DFT results

We ran DFT (r2SCAN) on Zr8Pd3Zn (P4/mmm, no. 123) and found that its first-neighbor distance r(Zr–Pd) is 2.90 Å and its first-neighbor distance r(Zr–Zn) is 2.91 Å.

We ran DFT (r2SCAN) on Ca3SeO6 (R-3, no. 148) and found that its Se 4p PDOS per atom integrated over occupied states is 1.4, its normalized first moment of the occupied Se 4p projected density of states about the VBM is -5.75 eV, its O 2p PDOS per atom integrated over occupied states is 5.1 and its normalized first moment of the occupied O 2p projected density of states about the VBM is -1.93 eV.

We ran DFT (r2SCAN) on Ba3Ge2Bi (Pmc21, no. 26) and found that its calculated bandgap is 0.00 eV.

We ran DFT (r2SCAN) on ZrCoIrAl (F-43m) and found that its optical absorption per unit volume of a small spherical particle in water between 400 and 700 nm is 8.3 μm²/μm³ and its optical absorption per unit volume of a small spherical particle in water between 700 and 1350 nm is 5.9 μm²/μm³.

When Hf2Pd3Cu3 (R32, no. 155) is calculated with DFT (r2SCAN), the density of states at the Fermi energy is 0.45 per eV per atom.

When Rb2Hg2Te2Se (C2/m, no. 12) is calculated with r2SCAN+rVV10, the electron band mass is 0.29 m_0.

When Cs4PoO5 (I4, no. 79) is calculated with DFT (r2SCAN), the density of states effective mass for electrons is 0.87 m_0, the CB effective density of states at room temperature is 2e+19 cm⁻³, the splitting between the lowest and second-lowest conduction bands is 3.18 eV, the effective mass of holes is 39 m_0, the hole DOS effective mass is 23 m_0 and the effective valence band density of states (300 K) is 2.8e+21 cm⁻³.

When Ca5Mg2Al (Pbam, no. 55) is calculated with DFT (r2SCAN), the PDOS(EF) of calcium 3d orbitals per eV per atom of Ca is 0.65 and the PDOS(EF) of aluminum 3p orbitals per eV per atom of Al is 0.67.